Calculated properties

GaSbTe [R-3m, no. 166] by r²SCAN+rVV10 => atomic volume 32 Å^3/atom